Calculations on a (110)-oriented surface of CuAu-type LiBi (9.4 Å film) with LDA yield a workfunction of 3.82 eV.
Calculations on Ga_Sn in monoclinic ZrSnSe4 [P2/m, no. 10] (under -3% of biaxial strain in the (100) plane ({0001} on the underlying hexagonal axes), 1 in 4) with PBE+D3(BJ) yield a unit cell dimension a of 6.050 Å, a lattice parameter b of 3.657 Å, a cell parameter along the c axis of 6.509 Å, an average distance from the dopant site to its 6 nearest neighbors of 2.631 Å and a relative variation of the volume per atom of -1.406 %.
With AM05, we obtain for TaV2N3 [P-6m2] an electronic DOS in a window of about ±0.4 eV centered on the Fermi energy of 0.168 states/eV per atom.
With PBE, we obtain for a (010)-oriented surface of monoclinic Nb2Se3 [P21/m, no. 11] (5.2 Å film) a surface energy σ of 0.67 J/m2.
With PBEsol, we obtain for Ge_Ga in monoclinic InGaAl2N4 [Pm, no. 6] (1 in 4) a unit cell dimension a of 5.273 Å, a lattice parameter b of 3.220 Å, a cell parameter along the c axis of 5.633 Å, an average distance from the dopant site to its 4 nearest neighbors of 1.887 Å and a relative variation of the volume per atom of 0.725 %.
With PBE, we obtain for Al_Ge (site 1 of 3) in monoclinic Ge3Si3N8 [Cc, no. 9] (1 in 6) a substitution energy E_sub of -1.23 eV.
With PBE, we obtain for a (001)-oriented surface of cubic manganese [Fm-3m, no. 225] (3.5 Å film) (remark: doubtful) an electronic DOS in a window of about ±0.2 eV centered on the Fermi energy of 1.692 states/eV per atom.
Calculations on As_Ge (site 2 of 4) in rhombohedral SnSi3Ge4 [R3m, no. 160] (6.25% As) with r2SCAN (remark: doubtful) yield an electronic DOS in a window of about ±0.4 eV centered on the Fermi energy of 0.118 states/eV per atom.
Calculations on tetragonal RhCo2Pt3 [P4/mmm, no. 123] with PET-OMat-S (machine-learned potential) yield a volume per atom of 13.9 Å³ per atom.
Calculations on a neutral Y vacancy in Y2BiO2 [I4/mmm] (under -0.75% of biaxial strain in the (001) plane (on the ordered crystal's own axes), 25-atom cell, from the pure elements) with MACE-MPA-0 (machine-learned potential) yield a ΔEf of 6.13 eV.
Calculations on an atomically thin sheet of tetragonal copper(I) iodide [P4/nmm, no. 129] (3 layers) with PBE+D3(BJ) yield an E_vac − E_CBM of 2.93 eV. As measured, CuI (F-43m) has an electron affinity of 3 eV.
Calculations on orthorhombic CrNbSe4 [Pmn21, no. 31] with HSE06 yield a largest on-site spin moment of 3.067 μB.
With PET-OMat-S (machine-learned potential), we obtain for a (110)-oriented surface of cubic titanium [Fm-3m, no. 225] (10.0 Å film) a surface energy σ of 1.78 J/m2. Experimentally, Ti (phase not stated) has a mean surface energy of 1.7 J/m² (high temperature, printed temperature unit doubtful).
With rev-vdW-DF2, we obtain for a neutral Ge vacancy in Sc2Ge2Te5 [P-3m1] (36-atom cell) a mean outward NN displacement Δr around the defect of -0.014 Å and a max. displacement of host atoms of 0.292 Å.
Calculations on C substituting for N (site 2 of 8) in Ge5SiN8 [Pm] (1 in 16) with PBE yield a total spin magnetic moment of the cell of 1 μB and a largest on-site spin moment of 0.375 μB.
Calculations on Nb_Sn (site 1 of 2) in rhombohedral LiSbSn2O6 [R3, no. 146] (1 in 6) with rev-vdW-DF2 yield a calculated max. energy gap near EF of 1.248 eV and a calculated HOMO-LUMO energy gap ΔEHL of 0.000 eV.
Calculations on a (100)-oriented surface of tetragonal CaPd2As2 [I4/mmm, no. 139] (8.7 Å film) with PET-OMat-S (machine-learned potential) yield a surface energy σ of 0.66 J/m2.
With rev-vdW-DF2, we obtain for a (11-20)-oriented surface of trigonal In2AlP2As [P3m1, no. 156] (4.2 Å film) (remark: doubtful: it includes the strain energy of another functional's geometry) a surface energy σ of 0.65 J/m2.
With PBEsol, we obtain for a (010)-oriented surface of monoclinic SnGeO4 [P21/c, no. 14] (9.4 Å film) a calculated VBM–CBM gap of 1.47 eV.
With HSE06@PBE, we obtain for P_O (site 1 of 2) in orthorhombic SnSiO4 [C2221, no. 20] (1 in 16) a calculated max. energy gap near EF of 2.504 eV, a calculated HOMO-LUMO energy gap ΔEHL of 2.504 eV, a total spin magnetic moment of the cell of 1 μB and a largest on-site spin moment of 0.324 μB.
With vdW-DF, we obtain for Ta_Zr in hexagonal zirconium trichloride [P63/mcm, no. 193] (1 in 6) (remark: doubtful: it includes the strain energy of another functional's geometry) a substitution energy E_sub of 3.10 eV.
With r2SCAN+D3(BJ), we obtain for a (100)-oriented surface of tetragonal SrAg2Si2 [I4/mmm, no. 139] (4.4 Å film) (remark: doubtful: it includes the strain energy of another functional's geometry) a surface energy σ of 1.23 J/m2.
Calculations on the (11-20) surface of MgZnO2 [P-6m2] (7.0 Å film) with PBE yield a calculated VBM–CBM gap of 1.38 eV. Experiment gives Mg0.5Zn0.5O (alloy) a band gap of 4.5 eV (film, metastable solid solution).
With r2SCAN, we obtain for neutral Vac_W (next to 4 Mo, 4 Nb and 6 W) in rhombohedral Nb2W3Mo2 [R3m, no. 160] (28-atom cell) an electronic DOS in a window of about ±0.4 eV centered on the Fermi energy of 0.555 states/eV per atom.
With PBE, we obtain for Zr substituting for Ti (site 3 of 3) in HfTi3Si3Ge [Pm] (1 in 12) an electronic DOS in a window of about ±0.4 eV centered on the Fermi energy of 0.402 states/eV per atom.
With PBE, we obtain for a (110)-oriented surface of aluminum (5.7 Å film) (remark: doubtful: it includes the strain energy of another functional's geometry) a surface energy σ of 0.88 J/m2. In experiments on Al (Fm-3m), the mean surface energy is 0.98 J/m² (crystal-vapor).
With LDA, we obtain for an atomically thin sheet of rhombohedral MnBi2Te4 [R-3m, no. 166] (1 layer) a net magnetization of 0.71 μ_B/atom.
Calculations on trigonal GeSi2C2Sn [P3m1, no. 156] with PET-OMat-S (machine-learned potential) yield a stiffness matrix element C44 of 51.99 GPa.
Calculations on tetragonal AlIn2GaTe4 [I422, no. 97] with PBEsol (remark: doubtful: the cell and its end members may not have kept one structure) yield an enthalpy of mixing ΔH_mix from the I422 end members In3GaTe4 and Al3GaTe4 of 101.2 meV atom⁻¹.
Calculations on neutral N_i in monoclinic Si4N4SeO [Cm, no. 8] (30-atom cell) with mBJ yield a total spin magnetic moment of the cell of 1 μB and a largest on-site spin moment of 0.612 μB.
Calculations on a (11-20)-oriented surface of trigonal SnGe2Se2Te [P3m1, no. 156] (4.1 Å film) with HSEsol yield a calculated Eg^dir of 1.695 eV.
Calculations on O_N (next to 3 Al and 3 Y) in rhombohedral Y2ScAlN4 [R-3m, no. 166] (1 in 16) with LDA yield a substitution energy E_sub of -3.29 eV.